At the r2SCAN+rVV10 level, TlHo<sub>2</sub>(AsO<sub>4</sub>)<sub>3</sub> (I4<sub>1</sub>/a) shows a bulk modulus of 164 GPa.

At the r2SCAN+rVV10 level, SmAgTe<sub>2</sub> (Pnma) shows a density of 7.44 g/cm³ and an energy above competing phases of 11 meV/atom.

At the r2SCAN, calibrated level, MnFe<sub>5</sub>Si<sub>4</sub> (R-3m) (element: Fe) shows an isomer shift of ⁵⁷Fe of 0.17 mm/s.

According to r2SCAN, Ta<sub>12</sub>C<sub>11</sub>Sb (P-3m1) has a bulk modulus of 293 GPa.